Simulation summary

the reaction Ir(EtCp)(chd)* → Ir(cyclo[C(CHCH3)CHCHCHCH])(chd)* + H* on Ir(211) precovered with 1.6 (EtCp) per nm², 1.82 nm² cell, chd: 1,3-cyclohexadiene by r2SCAN+rVV10//rev-vdW-DF2 (remark: the same calculation in rev-vdW-DF2 missed its lab check on clean surfaces' barriers) → ETS relative to the gas-phase reactant -2.91 eV
(CH3)2NNH2* → N(CH3)2* + NH2* on Mo(110) precovered with 10.7 F atoms/nm², in-plane cell area 1.12 nm² by RPBE//rev-vdW-DF2 (remark: the layer has a lower arrangement that the search missed; the layer rearranges into a higher form than its reference, and a lower one may exist; any barrier to entering the layer is left out) → ETS relative to the gas-phase reactant -0.13 eV
the reaction CH3CH(CH3)OH* → CH3C(CH3)OH* + H* on Ru(0001) precovered with 0.6 cymene per nm², 1.59 nm² cell, cymene: p-cymene by r2SCAN+rVV10//rev-vdW-DF2 (remark: the same calculation in rev-vdW-DF2 missed its lab check on clean surfaces' barriers; any barrier to entering the layer is left out) → ETS relative to the gas-phase reactant -0.20 eV
reaction Ru(C6H6)(chd)* → Ru(chd)* + C6H6* on Al-terminated RuAl(100) precovered with 14.9 Al per nm², 1.61 nm² cell, chd: 1,3-cyclohexadiene by RPBE//rev-vdW-DF2 (remark: the barrier may be too high, as the path starts above the reactants' lowest state; the layer is metastable; DFT didn't follow the whole path) → ETS relative to the gas-phase reactant 1.92 eV
reaction SiH3CH3* → SiH2CH3* + H* on Ni/Si-terminated NiSi(111) with 1.9 dmap (1-dimethylamino-2-propoxide) per nm² preadsorbed, 1.54 nm² cell, dmap: 1-dimethylamino-2-propoxide by r2SCAN+rVV10//rev-vdW-DF2 (remark: the same calculation in rev-vdW-DF2 missed its lab check on clean surfaces' barriers; the layer has a lower arrangement that the search missed; the saddle has no imaginary mode on a rigid slab; the barrier may be too low, as DFT didn't follow the whole path; any barrier to entering the layer is left out; the top lies below the separated reactants or products) → ETS relative to the gas-phase reactant -0.41 eV
AlCl3* → AlCl2* + Cl* on Sc-precovered Al/Sc-terminated Al3Sc(111) (10.3 Sc/nm²), in-plane cell area 1.16 nm² by r2SCAN+rVV10//rev-vdW-DF2 (remark: the same calculation in rev-vdW-DF2 missed its lab check on clean surfaces' barriers; the surface itself rearranges; may include the slab's own magnetism; the program warned about an electronic state) → ETS relative to the gas-phase reactant -4.12 eV, ΔETS relative to the clean surface (gas-phase reference for both) -2.40 eV
reaction Rh(Me-amd)(CO)2* → Rh(Me-amd)(CO)* + CO* on Rh(111) precovered with 10.2 Si per nm², 1.57 nm² cell, Me-amd: N,N'-dimethylacetamidinate by r2SCAN+rVV10//rev-vdW-DF2 (remark: the same calculation in rev-vdW-DF2 missed its lab check on clean surfaces' barriers; the barrier may be too high, as the path starts above the reactants' lowest state; the slab's lower magnetic state isn't used) → ETS relative to the gas-phase reactant -3.23 eV
dissociation of adsorbed Si3H8 into adsorbed SiH3SiH2 and SiH3 on the Si-terminated (111) surface of C54 TiSi2 carrying 4.4 CH3CH(CH3)O per nm², in-plane cell area 1.36 nm² by optB88-vdW//rev-vdW-DF2 (remark: the same calculation in rev-vdW-DF2 missed its lab check on clean surfaces' barriers; the layer has a lower arrangement that the search missed; the saddle has no imaginary mode on a rigid slab; the surface itself rearranges; counts from the reactant's rearranged layer; the top may be too high, as its layer is in a higher form than the reactant's; the search may have missed a lower arrangement of the layer) → ETS relative to the gas-phase reactant 2.12 eV